Simulation summary

Heusler Ru2SnTi (331) surface
functional: r2SCAN+rVV10
work function: 4.14 eV

BaAu [Pm-3m], (110) surface
functional: PBE
work function: 2.37 eV